1. ordered Na$_{0.5}$Li$_{0.5}$NbO$_{3}$ (R3), ε$_{biax}$ = +0.5% in the (0001) plane: DFT-PBE calculated direct band gap 3.249 eV
2. AlB$_{3}$N$_{4}$ (Imm2): GFN1-xTB (tight binding) (remark: doubtful: it relaxed to a cell whose proportions differ from the given one's by over 8%) calculated direct band gap 1.392 eV
3. 24R-SiC (R3m): rev-vdW-DF2 calculated direct band gap 2.908 eV [experimental value: SiC (3C, F-43m): smallest direct gap = 6.0 eV (298 K)]
4. BaMg2Sb2 (P-3m1): GW (G0W0@LDA) calculated direct band gap 2.028 eV
5. ordered Ca$_{0.5}$Sr$_{0.5}$TiO$_{3}$ (Fm$\bar{3}$m): DFT-PBE calculated direct band gap 1.853 eV
6. GeHf$_{2}$O$_{8}$Ti (Cm): HSEsol calculated direct band gap 4.705 eV
7. sodalite-type Al$_{6}$Ca$_{4}$O$_{13}$, ε$_{biax}$ = -2% in the (001) plane: DFT-PBE calculated direct band gap 4.011 eV
8. Cu$_{2}$InO$_{4}$Sc (P$\bar{3}$m1), at the lattice parameters of Cu$_{2}$InAlO$_{4}$: r2SCANh calculated direct band gap 2.778 eV
9. cubic perovskite AlBiO$_{3}$ (Pm$\bar{3}$m): DFT-HSE06 calculated direct band gap 2.933 eV
10. ordered W$_{0.5}$Mo$_{0.5}$O$_{3}$ (P4/nmm), ε$_{biax}$ = +1% in the (001) plane, all other strains zero: DFT-r2SCAN calculated direct band gap 0.451 eV
11. ordered Hf$_{0.25}$Zr$_{0.5}$Ti$_{0.25}$O$_{2}$ (C222): RPBE calculated direct band gap 3.101 eV
12. ordered Mg$_{0.5}$Zn$_{0.5}$Se (R3m): GW (G0W0@PBE) calculated direct band gap 2.854 eV